Simulation summary

According to optB88-vdW//r²SCAN+rVV10, the reaction O-H* + MoO2Cl2 → O-MoO2Cl* + HCl at a full inhibitor layer of 1,2,4-triazole (bound by triazole + OH* → C2H2N3* + H2O; 3.4 per nm²) on amorphous SiO2 with 4.1×10¹⁴ OH/cm² (1.45 nm² cell) (remark: not checked against measurements; one patch of a glass that a learned potential made; the slab has a lower form) has a TS energy relative to separated reactants of 1.37 eV, a barrier height measured from the adsorbed state of 2.47 eV, a reaction energy to the adsorbed products, relative to the separated reactants of 1.03 eV and a reaction energy from the separated reactants to the separated products of 0.74 eV.
According to r²SCAN on r²SCAN+rVV10 geometries, the reaction Si-CH3 + H2 → Si-H + CH4 of one molecule with one Si-CH3 bond in organosilicate glass (SiCOH) with two methyl groups to three Si (modelled as Si27C18O45H54) (lowest found in a search over such bonds) (remark: barely checked against measurements; the glass is a bond-switching model; probably about 0.2 eV too low, to judge by coupled cluster on molecules) has a transition state energy E_TS (referenced to the free gas and pristine glass) of 2.91 eV.
According to rev-vdW-DF2//r²SCAN+rVV10, the reaction Hf(NMe2)4 → C8H23HfN4* + H* (by C-H scission; Hf(NMe2)4 = tetrakis(dimethylamido)hafnium) at a full inhibitor layer of acetic acid (bound by AcOH → C2H3O2* + ½ H2; 7.4 per nm²) on bare W(110) (1.48 nm² cell) (remark: not checked against measurements; the inhibitors move aside, over an unknown barrier) has a TS energy relative to separated reactants of 2.45 eV, a barrier height measured from the adsorbed state of 2.95 eV, a ΔE_TS, inhibited minus uninhibited surface, each at its best site of 5.49 eV and a reaction energy to the adsorbed products, relative to the separated reactants of 1.27 eV.
According to rev-vdW-DF2//r²SCAN+rVV10, the reaction Mo(C6H6)2 → Mo(C6H6)* + C6H6 at a full inhibitor layer of aniline (bound by aniline + OH* → C6H6N* + H2O; 4.5 per nm²), less one molecule per cell, on amorphous Al2O3 with 7.2×10¹⁴ OH/cm² (1.11 nm² cell) (remark: not checked against measurements; a structure isn't fully relaxed; from a constrained structure, not a true saddle; one patch of a glass that a learned potential made; the constraint may raise the top; the slab has a lower form) has a TS energy relative to separated reactants of 4.56 eV and a ΔE_TS, inhibited minus uninhibited surface, each at its best site of 3.49 eV.
At the rev-vdW-DF2//r²SCAN+rVV10 level, the reaction HfI4 → HfI4* (between the inhibitors) at a full inhibitor layer of bis(dimethylamino)dimethylsilane (bound by SiMe2(NMe2)2 → SiC6H17N2* + ½ H2; 1.9 per nm²) on clean (0001) facet of Ru (1.57 nm² cell) (remark: not checked against measurements; the inhibitors move aside, over an unknown barrier; the top may be a constrained point on the way into the layer) shows a TS energy relative to separated reactants of 0.39 eV and a barrier height measured from the adsorbed state of 0.83 eV.
According to rev-vdW-DF2//r²SCAN+rVV10, the reaction N-H* + SiH2I2 → N-SiH2I* + HI on amorphous Si3N4 with 4.3×10¹⁴ cm⁻² NH2 and 4.3×10¹⁴ cm⁻² NH (1.16 nm² cell) (remark: r2SCAN+rVV10 missed its lab check on barriers; its edge-sharing tetrahedra may be unusually reactive; one patch of a glass that a learned potential made; the slab has a lower form) has a TS energy relative to separated reactants of -0.53 eV.